Calculated properties

We ran r²SCAN+rVV10 on a tetragonal P4mm PbTiO$_3$(001) ferroelectric capacitor with V(001) electrodes under short-circuit boundary conditions (17 cation planes thick, ending in TiO2, bcc V strained to fit the film, abrupt single-domain model, planes counted from the interface that the polarization points away from) (remark: not checked against measurements; the electrode is strained by up to 7.9%) and found that its layer-averaged cation Bader charge (cation layer 1) is 2.14 e, its layer-averaged cation Bader charge (cation layer 2) is 1.42 e, its layer-averaged cation Bader charge (cation layer 3) is 2.28 e, its layer-averaged cation Bader charge (cation layer 4) is 1.42 e, its layer-averaged cation Bader charge (cation layer 5) is 2.28 e and its layer-averaged cation Bader charge (cation layer 6) is 1.43 e. When the gas-phase silylation Ru(acac)2(CO)2 + SiH4 → Ru(SiH3)(acac)(CO)2 + Hacac (Hacac: acetylacetone (enol), acac: acetylacetonate) is calculated with ωB97M-V//ωB97X-D3(BJ) (remark: not checked against measurements; part of the path wasn't followed, so the barrier may be higher), the activation enthalpy at 298 K relative to the separated reactants on the singlet surface is 95.4 kJ mol⁻¹. We ran HISS on H interstitial in amorphous In-Ga-O (In:Ga = 1:2) (180-atom sample no. 7) (remark: a learned potential made the glass; not checked against measurements) and found that its thermodynamic transition level (+1/-1) below E$_C$ (most favorable site per charge state, only hydride configurations at q = -1) is -0.44 eV and its E$_{CBM}$ − ε(+1/-1), each charge state in its own ground-state site is -0.30 eV. We ran r2SCAN on B migration along a Σ3 [1$\bar{1}$0](112) symmetric tilt boundary of bcc-Mo (remark: this method missed its lab check) and found that its energy of substitutional B relative to the lowest-energy B configuration there is 1.09 eV and its energy of interstitial B above the most favourable B configuration there is 0.00 eV. We ran ωB97M-V//ωB97X-D3(BJ) on the gas-phase ion-pair formation e⁻ + ReO3F → ReO2F⁺ + O⁻ + e⁻ (remark: not checked against measurements) and found that its thermochemical threshold at 0 K is 14.48 eV. When gaseous YEtCl2 (name: dichloro(ethyl)yttrium) is calculated with ωB97M-V//ωB97X-D3(BJ), the Y-centred 5s character of the orbital holding the additional electron in the structurally rearranged anion is 43 %, the Y-centred 4d character of the orbital holding the additional electron in the structurally rearranged anion is 29 %, the attached-electron orbital fraction outside the space of occupied free-atom shells at the rearranged anion geometry is 23 % and the RMS orbital radius r$_{rms}$ of the additional electron in the rearranged negative ion is 2.3 Å. When cleavage of iodine from surface-bound WOI$_2$, with WOI and I both staying adsorbed, on tetragonal WSi$_2$(112) terminated by silicon is calculated with rev-vdW-DF2 (remark: this method missed its lab check; the surface itself rearranges; no saddle, as the path falls straight to the products; the top lies below the separated reactants or products), the maximum energy along the proposed reaction path, relative to the adsorbed reactant is -0.10 eV. When H2O adsorbed on a full inhibitor layer of hexanethiol (bound by HexSH + OH* → C6H13S* + H2O; 4.2 per nm²) on amorphous HfO$_2$ with 6.7 OH per 100 Å² of surface (1.19 nm² cell) is calculated with r²SCAN+rVV10 (remark: one patch of a glass that a learned potential made), the change in the cell's dipole moment on adsorption (positive if its positive end points outward) is 0.16 e Å, the ZPVE contribution to the adsorption energy is 0.10 eV and the harmonic adsorption entropy at 250 °C and 1 bar is -144 J/(mol K). We ran HSE06 on a Si atom (bonded to 4 O at 1.59 to 1.63 Å; 5.5 Å into the amorphous SiO2 from the interface at the C face (000-1) of 4H-SiC) in a stack of model 2 of the polar SiO$_2$/4H-SiC interfaces (remark: one small model of the interface) and found that its IAO partial charge on Si in the ground state is 1.84 e. We ran PBEsol + Boltzmann transport with a constant relaxation time on CaZn$_2$Al$_2$ (I4/mmm, tetragonal) (r2SCAN structure) (remark: the same calculation in r2SCAN missed its lab check on Hall coefficients for a constant mean free path) and found that its low-field Hall coefficient R$_0$ for H ∥ a at T = 295 K is 0.911 ×10⁻¹⁰ m³/C, its low-field ordinary Hall coefficient R$_H$ at 295 K for B ∥ c is 0.387 ×10⁻¹⁰ m³/C and its ordinary Hall coefficient R$_0$ in the weak-field limit at 295 K, averaged over directions (negative for electron-like carriers) is 0.737 ×10⁻¹⁰ m³/C. When Mo_4 cluster on the clean distorted cubic TaN(100) surface (lowest form found, unreacted with the surface) is calculated with RPBE (remark: the same calculation in r2SCAN+rVV10 missed its lab check; rests on an intact structure that is metastable against reacting with the surface; a soft, vacancy-free slab, unlike the real crystal), the energy gain per atom on clustering of isolated adatoms (positive if clustering is favourable) is 1.36 eV, the energy required to detach a single atom from the cluster onto the bare surface as an isolated adatom is 2.43 eV, the formation energy per metal atom (reference: bulk metal) is 1.68 eV, the energy released per atom on forming the adsorbed cluster from free gas-phase atoms (positive if exothermic) is 3.97 eV and the fragmentation energy into adsorbed clusters of 2 and 2 atoms is 2.50 eV. We ran harmonic transition-state theory on r²SCAN+rVV10//rev-vdW-DF2 on N(CH$_3$)$_2$(ads) → CH$_3$NCH$_2$(ads) + H(ads) on TiSi(210) (Si termination, b < c < a setting) (remark: the same calculation in rev-vdW-DF2 missed its lab check on barriers) and found that its log10(k$_1$/s⁻¹), forward step, T = 200 °C is 3.1, its log10(k$_1$/s⁻¹), forward step, T = 300 °C is 4.8, its log10(k$_1$/s⁻¹), forward step, T = 400 °C is 6.0 and its log10 of the reverse rate constant in s⁻¹ at 300 °C, per site at unit coverages is 5.4. When the reaction N-H* + MoO2Cl2 → N-MoO2Cl* + HCl at a full inhibitor layer of benzoic acid (bound by PhCOOH + NH2* → C7H5O2* + NH3; 4.3 per nm²), less one molecule per cell, on amorphous Si$_3$N$_4$ with 4.3×10¹⁴ cm⁻² NH$_2$ and 4.3×10¹⁴ cm⁻² NH (1.16 nm² cell) is calculated with HSE06-D3(BJ)//r²SCAN+rVV10 (remark: not checked against measurements; an unconfirmed saddle; its edge-sharing tetrahedra may be unusually reactive; one patch of a glass that a learned potential made; the slab has a lower form), the apparent activation energy relative to the separated reactants is 0.35 eV and the activation energy E$_a$ referenced to the adsorbed state is 1.10 eV. We ran harmonic transition-state theory on r²SCAN+rVV10//rev-vdW-DF2 on the reaction CH2CH* → CH2C* + H* on Cu(111) (remark: the same calculation in rev-vdW-DF2 missed its lab check on barriers) and found that its log10(k$_1$/s⁻¹), forward step, T = 200 °C is 4.4, its log10(k$_1$/s⁻¹), forward step, T = 300 °C is 5.9, its log10(k$_1$/s⁻¹), forward step, T = 400 °C is 7.0 and its log10 of the reverse rate constant in s⁻¹ at 300 °C, per site at unit coverages is 7.2. When an O atom (bonded to 2 In and 2 Zn at 2.05 to 2.26 Å) in InGaZnO$_4$ (amorphous, low density, 5.24 g/cm³) (defect-free, quenched sample 2) is calculated with HSE06 on r²SCAN geometries (remark: such values missed their lab check; a learned potential made the glass), the ¹⁷O quadrupolar coupling constant C_Q is -3.75 MHz. We ran ωB97M-V/SMD//B3LYP-D4 on Ge-Ge bond cleavage in GeH(GeH$_3$)$_2$-GeH$_3$ (a cluster model of germanium) by HF$_2$⁻ in aqueous solution (3 further explicit waters, etchant at 1 mol/L, direct path with no adduct) (remark: this method missed its lab check; ωB97M-V's barriers for Ge and SiGe are far above those from measured etch rates) and found that its gas-phase electronic contribution to the activation free energy at 25 °C is 34.7 kJ mol⁻¹, its continuum solvation contribution to the Gibbs energy of activation at 25 °C is 67.0 kJ mol⁻¹, its zero-point correction to the Gibbs free energy barrier at 25 °C is 2.7 kJ mol⁻¹, its thermal enthalpy component of the free energy barrier at 25 °C is 4.2 kJ mol⁻¹ and its activation entropy term −TΔS‡ at 25 °C is 47.7 kJ mol⁻¹. We ran HSE06 on r²SCAN+rVV10 geometries on tetragonal (P42/nmc) Hf0.5Zr0.5O2 with Ca on 3.12% of the cation sites and compensating vacancies on 1.56% of the O sites (clamped to the polar phase's (111) plane at -2% biaxial strain, in its own lowest orientation, one quasi-random Zr16Hf15CaO63 cell) (remark: not checked against measurements; the tetragonal cell is distorted, and is tetragonal only on average) and found that its highest occupied level relative to that of the polar Pca2_1 film, aligned at the anions is -0.01 eV and its E$_{CBM}$ − E$_{CBM}$(polar Pca21 film), aligned at the anions is 0.35 eV. When a pseudomorphic Nb overlayer on Al(110) is calculated with rev-vdW-DF2 (remark: the same calculation in r2SCAN+rVV10 missed its lab check on wetting; the program warned about an electronic state), the adsorption energy per atom of the first monolayer, free-atom reference (positive = exothermic) is 6.44 eV. When interstitial Cu in wurtzite GaN (P63mc) (charge +1, no free-carrier scattering, 1e20 defects/cm³, averaged over directions) is calculated with HSE06 (partly with r²SCAN force constants) + T-matrix and Boltzmann transport (remark: the same calculation in r2SCAN missed its lab check on dopants that give free carriers; the defect's scattering is probably a little low), the phonon thermal conductivity at 300 K including only the defect's force-constant perturbation and not its mass is 135 W m⁻¹ K⁻¹. When the BC(a) → B(a) + C(a) step on the Al$_3$Ti(110) slab terminated by Al is calculated with harmonic transition-state theory on RPBE//rev-vdW-DF2 (remark: the surface itself rearranges; the saddle has no imaginary mode on a rigid slab), the log10 of the reverse rate constant in s⁻¹ at 300 °C, per site at unit coverages is 9.7. We ran PBE0-D3(BJ)//ωB97X-D3(BJ) on the gas-phase dissociative ionization e⁻ + Si(nPr)Cl2 → SiCl2 + nPr⁺ (rearranged) + 2 e⁻ (remark: not checked against measurements) and found that its thermochemical threshold at 0 K is 9.23 eV. When the gas-phase silylation WF6 + SiH4 → W(SiH3)F5 + HF is calculated with transition-state theory with Eckart tunneling on PW6B95-D3(BJ)//ωB97X-D3(BJ) (remark: not checked against measurements), the log10(k$_∞$/cm³ molecule⁻¹ s⁻¹) at 100 °C is -42.2, the log10(k$_∞$/cm³ molecule⁻¹ s⁻¹) at 200 °C is -35.9, the log10(k$_∞$/cm³ molecule⁻¹ s⁻¹) at 300 °C is -31.7 and the log10(k$_∞$/cm³ molecule⁻¹ s⁻¹) at 400 °C is -28.8. When gaseous MoF5(OEt) is calculated with PBE0-D3(BJ), the dipole moment is 5.18 D, the HOMO energy level is -10.22 eV, the theoretical energy difference between the LUMO and the HOMO is 5.67 eV, the ZPE is 217.8 kJ mol⁻¹, the S°(298 K) is 444 J/(mol K) and the harmonic ν̃ of the most intense IR band is 713 cm⁻¹. When Cl at the Mo(110)/bcc Ta(110) coincidence interface (one solute atom per 0.63 nm², matched at 9:8 surface cells, rotated by 19.5°, Ta strained by 1.1% and 1.1%) is calculated with r2SCAN (remark: this method missed its lab check; an idealized interface, with no sites tried inside the Ta; an atom of the conductor has entered the other material), the Rice-Wang ΔW$_{sep}$ per solute, solute retained on the cleaved Ta surface (< 0 embrittling) is -6.07 eV and the work of separation with solute minus that without, per area (solute on the Ta side of the fracture) is -1.54 J/m2.